Simulation summary

Crystal & Space group & System & Functional & ΔH_f [eV/atom] \\
\hline
TiTaN2 & #194 & - & r²SCAN & -1.58 \\
Zn2Ga2S5 & C2 & - & r²SCAN & -0.89 \\
In8W7Se15S7 & #146 & - & r²SCAN & -0.70 \\
SnSbTe3 & #160 & - & r²SCAN & -0.16 \\
LiTaB3 & #191 & treated as non-magnetic & r²SCAN & -0.56 \\
Cu2Ni2Mo3O12 & #15 & - & r2SCAN+U & -1.55 \\
Hf3GeB4 & P-6m2 & - & r²SCAN & -0.93 \\
CaSi2S5 & C2/m & - & r²SCAN & -1.15 \\
Ho15Ga29Sb & #8 & - & HSE & -0.71 \\
Na2Ca2Th3N6 & #166 & - & r2SCAN+rVV10 & -1.38 \\
Zn2SiS4 & #121 & - & r²SCAN & -0.88 \\
KSbO3 & R-3 & - & PBE0 & -1.64 \\
Y4Ta12O35S & #1 & - & r2SCANh & -3.24 \\
TiNb3Al8 & #123 & - & r²SCAN & -0.42 \\
PdGe7V16O48 & #2 & - & r2SCAN+U & -2.19 \\
CaMnF4 & #14 & - & GGA-PBEsol & -3.07 \\